Calculated properties

C₁₈H₂₂Br₄Hg₂S₂ (space group P-1, no. 2)
functional: r2SCAN+rVV10
hole effective mass m_h* at 10° from [010]: 2.7 m₀
m*_h (16° off [101]): 5.2 m₀
effective mass of holes at 23° to the ab-plane normal: 22 m₀

Na₂Lu₃Te₄O₁₂I₃ (space group P2/c, no. 13)
functional: r²SCAN
hole effective mass along b: 0.51 m₀
m*_h,∥c: 0.56 m₀

C₈H₂ClIN₂S₂Se₂ (space group Pc, no. 7)
functional: r2SCAN+rVV10
hole effective mass along b: 1.9 m₀
m_h* (3° from a): 11 m₀
effective mass of holes at 3° to the ab-plane normal: 49 m₀

Ga₂Rb₂As₂O (space group C2/m, no. 12)
functional: r2SCAN+rVV10
hole effective mass along b: 0.26 m₀
m_h* (4° from c): 3.6 m₀
effective mass of holes at 4° to the bc-plane normal: 4.1 m₀

FeV₂O₁₀P₂ (space group P2₁/c, no. 14)
functional: r2SCAN+U
hole effective mass along b: 29 m₀

GaTaVO6 (space group P42nm)
functional: r2SCAN+U
basal-plane hole effective mass: 9.3 m₀
m*_h,∥c: 10 m₀

HgGeS₃ (space group P-1, no. 2)
functional: r2SCAN+rVV10
m_h* (16° from c): 1.2 m₀
m*_h (18° off [11−1]): 2.0 m₀
effective mass of holes at 20° to the bc-plane normal: 6.7 m₀

Ca₃Sr₂P₄ (space group P2₁/c, no. 14)
functional: r²SCAN
m*_h (9° off [10−1]): 0.51 m₀
m*_h (14° off [101]): 1.8 m₀
hole effective mass along b: 3.1 m₀

Ta₃SeI₄Br₃ (space group P3m1, no. 156)
functional: r2SCAN+rVV10
basal-plane hole effective mass: 6.4 m₀
m*_h,∥c: 7.7 m₀

C₉H₉BrO₃ (space group P2₁, no. 4)
functional: r2SCAN+rVV10
hole effective mass along b: 1.5 m₀

CaCrSiO5 (space group C2/c)
functional: r2SCAN+U
m_h* (4° from c): 0.16 m₀
effective mass of holes at 4° to the bc-plane normal: 5.0 m₀
hole effective mass along b: 7.3 m₀

HgK₂Se₂ (space group C2/m, no. 12)
functional: r2SCAN+rVV10
hole effective mass along b: 1.1 m₀
m_h* (2° from a): 2.2 m₀
effective mass of holes at 2° to the ab-plane normal: 3.0 m₀

PtSr₂O₄ (space group I4₁/acd, no. 142)
functional: r²SCAN
basal-plane hole effective mass: 1.4 m₀
m*_h,∥c: 48 m₀

MnK₃N₃ (space group C2/m, no. 12)
functional: r²SCAN
m*_h (12° off [101]): 4.3 m₀
hole effective mass along b: 11 m₀
m*_h (5° off [10−1]): 28 m₀

IrCuRbBr₆ (space group C2, no. 5)
functional: r2SCAN+rVV10
m_h* (4° from a): 2.9 m₀
effective mass of holes at 4° to the ab-plane normal: 25 m₀
hole effective mass along b: 34 m₀

TbNaO₂ (space group I4₁/amd, no. 141)
functional: r²SCAN
basal-plane hole effective mass: 0.63 m₀